Si3Ge3N8 (C2) by SevenNet-0 (machine-learned potential) → polycrystalline longitudinal sound velocity 8.974 km s⁻¹, transverse wave speed c_T in a polycrystalline solid 4.970 km s⁻¹, elastic-constant Debye temperature T_D 749.9 K
In₆As₂PSb₃ (P31m) by PET-OMAD-S (machine-learned potential) → polycrystalline longitudinal sound velocity 3.650 km s⁻¹, transverse wave speed c_T in a polycrystalline solid 1.911 km s⁻¹, elastic-constant Debye temperature T_D 203.0 K